DFT results

At the HSE06 level, a Zn atom (bonded to 3 O at 1.90 to 2.04 Å and 1 N at 2.01 Å; bonded to the added N; 1.3 Å into the amorphous In3GaZn2O8 from the interface) at an O vacancy with added NH (charge +2; 0.4 Å into the amorphous In3GaZn2O8 from the interface) in a stack of amorphous HfO₂ film on amorphous In₃GaZn₂O₈ (remark: one small model of the interface; includes a wider rearrangement of the stack; the passivant doesn't stay bonded at the defect; a lower structure may be missing) shows an intrinsic-atomic-orbital (IAO) charge of Zn (ground state) of 1.50 e.